Calculated properties

With optB88-vdW//rev-vdW-DF2, we obtain for N2H4 adsorbed on Ru(10-15) precovered with 5.9 C2H5 per nm² (1.35 nm² cell) (remark: the same calculation in rev-vdW-DF2 missed its lab check on clean surfaces; the layer has a lower arrangement that the search missed; the search may have missed a lower arrangement of the layer) an energy of adsorption (negative = exothermic) of -0.95 eV and a ΔE_ads relative to the clean surface (positive = weaker adsorption) of 1.05 eV.
With optB88-vdW//rev-vdW-DF2, we obtain for Hacac adsorbed on Rh(100) (Hacac: acetylacetone (enol)) (remark: the same calculation in rev-vdW-DF2 missed its lab check) an energy of adsorption (negative = exothermic) of -2.11 eV and a reaction energy to form it from the gases CH4, H2O and H2 of 3.12 eV.
Calculations on XeF2 adsorbate on a clean bixbyite In2O3(111) slab (molecularly adsorbed at 0.56 per nm²) with r2SCAN+rVV10 (remark: not checked against measurements; at best metastable, as a reacted form is lower in r2SCAN+rVV10) yield an adsorption energy, defined as E(adsorbate/surface) − E(surface) − E(free adsorbate) of -0.89 eV.
Calculations on CH3CH(CH3)OH adsorbed on Mo(110) already carrying 8.0 Cl adatoms per square nanometre (A = 1.12 nm²) with r2SCAN+rVV10//rev-vdW-DF2 (remark: the same calculation in rev-vdW-DF2 missed its lab check on clean surfaces; the layer rearranges into a higher form than its reference, and a lower one may exist) yield an energy of adsorption (negative = exothermic) of -0.49 eV and a ΔE_ads relative to the clean surface (positive = weaker adsorption) of 0.71 eV.
Calculations on Si3H8 adsorbate on Ni/Si-terminated NiSi(111) with a preadsorbed Me-amd density of 1.9 nm⁻² (1.54 nm² cell, Me-amd: N,N'-dimethylacetamidinate) with optB88-vdW//rev-vdW-DF2 (remark: the same calculation in rev-vdW-DF2 missed its lab check on clean surfaces; the layer rearranges into a higher form than its reference, and a lower one may exist; an adsorbed state may be short-lived; it may split as it lands; the search may have missed a lower arrangement of the layer) yield an energy of adsorption (negative = exothermic) of -0.68 eV.
With HSE06-D3//r2SCAN+rVV10, we obtain for octafluorocyclobutane adsorbed on hydroxylated monoclinic HfO2(001), with 7.6 bridging OH per nm² (molecularly adsorbed at 0.95 per nm²) (remark: not checked against measurements) an adsorption energy, defined as E(adsorbate/surface) − E(surface) − E(free adsorbate) of -0.38 eV.
Calculations on CH3CH2CH3* on Al-terminated NiAl(100) with optB88-vdW//rev-vdW-DF2 (remark: the same calculation in rev-vdW-DF2 missed its lab check) yield an energy of adsorption (negative = exothermic) of -0.33 eV and a reaction energy of formation from gaseous CH4 and gaseous H2 of 1.00 eV.
Calculations on Al(Me-amd)I2 adsorbed on Al/Cu-terminated θ-CuAl2(101) (Me-amd: N,N'-dimethylacetamidinate) with rev-vdW-DF2 (remark: this method missed its lab check) yield an energy of adsorption (negative = exothermic) of -1.74 eV and a reaction energy of formation from solid aluminum and the gases CH4, NH3, HI and H2 of -0.55 eV.